Ru5GeSi4 [P4/mmm], (110) surface, 4.1 Å film
functional: r2SCAN
average nearest-neighbor distance ⟨d_NN⟩: 2.453 Å
height difference between the highest and lowest nuclei in the film: 2.304 Å
separation of the closest pair of atoms: 2.432 Å

tetragonal CoAuSn4(101) surface [#123], 11.1 Å film
functional: PBEsol
average DOS within approximately ±0.2 eV of the Fermi level: 0.521 states/eV per atom

hexagonal Co2AsTe2 [#194], ultrathin sheet, 4 layers
functional: HSE03
computed VBM–CBM gap: 0.0 eV

monoclinic Hf5ZrN5 [#12]
functional: vdW-DF2
average DOS within approximately ±0.4 eV of the Fermi level: 0.357 states/eV per atom

tetragonal CaRh2GaGe [#107]
functional: PBEsol
formation energy: -0.8 eV per atom

orthorhombic Nb2VNi [#40]
functional: r2SCAN
average DOS within approximately ±0.4 eV of the Fermi level: 1.189 states/eV per atom
isotropic shear modulus μ (Hill approximation): 85.11 GPa
VRH Young's modulus: 223.0 GPa
ΔH_mix relative to V3Ni (Pm-3n) and Nb3Ni (Pm-3n): 42.67 meV/atom
Poisson's ratio ν_H in the Hill approximation: 0.310
longitudinal sound speed in the polycrystalline material: 6.156 km/s

orthorhombic ordered PbS0.5Se0.5 [#47]
functional: r2SCAN
a: 4.294 Å
unit-cell edge length b: 6.084 Å
unit-cell parameter c: 12.89 Å

monoclinic SrAlNbO5 [#15], neutral native Sr interstitial (Sr_i), 32-atom cell, from the pure elements
functional: r2SCAN+D3(BJ)-ATM
formation energy: 0.9 eV

InGaSSe, Mg incorporated on the Ga sublattice (Mg_Ga) in a sheet, 1 in 9
functional: HSE03
remark: doubtful
electron affinity χ: 5.1 eV

Sr2PdAg [P4/mmm], (110) surface, 5.3 Å film
functional: PBEsol
remark: doubtful
average DOS within approximately ±0.2 eV of the Fermi level: 0.460 states/eV per atom

Mg3Cd3SSe5 [Cm]
functional: PBEsol+D3(BJ)
computed VBM–CBM gap: 1.8 eV

α-Sr2VO4, Lu incorporated on the Sr sublattice (Lu_Sr), 1 in 10
functional: r2SCAN-L
remark: doubtful: it includes the strain energy of another functional's geometry
ΔE_sub: -0.9 eV

rhombohedral Te2As2S [#166], ultrathin sheet, 1 layer
functional: rVV10
computed smallest direct gap: 1.081 eV

4H-SnS2 [P63mc], Re substituting for Sn, 1 in 8
functional: rVV10
computed E_LUMO − E_HOMO: 0.000 eV

cubic IrCoCuAl(110) surface [#216], 6.2 Å film
functional: vdW-DF
workfunction: 4.8 eV

tetragonal Cs2SnCl4Br2(100) surface [#139], 11.3 Å film
functional: HSE06
average nearest-neighbor distance ⟨d_NN⟩: 2.759 Å
height difference between the highest and lowest nuclei in the film: 11.05 Å
separation of the closest pair of atoms: 2.429 Å

rhombohedral RbRuF6(11-20) surface [#166], 3.9 Å film
functional: HSE06
net spin moment: 0.4 μB/atom

Sc6Zn2CS [C2/m]
functional: HSE06
computed VBM–CBM gap: 0.0 eV

orthorhombic La4Ni4Ge2AsP [#44]
functional: PBEsol
formation energy: -0.9 eV per atom

NbSiC2 [Pmn21], neutral Nb vacancy, 32-atom cell
functional: r2SCAN
average DOS within approximately ±0.4 eV of the Fermi level: 0.252 states/eV per atom

Sc5As4Se [I4/m], neutral Sc vacancy (next to 5 As and 1 Se), 30-atom cell, from the pure elements
functional: HSE06
remark: doubtful: it includes the strain energy of another functional's geometry
formation energy: 4.0 eV

ScGeBiTe4, Br incorporated on the Te sublattice (Br_Te) (next to 3 Bi) in a sheet, 1 in 16
functional: r2SCAN
a: 4.253 Å
separation of the outermost nuclei along the surface normal: 11.04 Å
mean dopant-site bond length (CN = 3): 3.181 Å
relative change in area per atom: -0.743 %

α-ZrI2 [#11], ultrathin sheet, 1 layer
functional: HSE06+D3
cleavage energy E_cl: 0.2 J/m2

tetragonal MnPd4(110) surface [#87], 12.9 Å film
functional: r2SCAN
remark: not the ground state
average nearest-neighbor distance ⟨d_NN⟩: 2.699 Å
height difference between the highest and lowest nuclei in the film: 11.92 Å
separation of the closest pair of atoms: 2.653 Å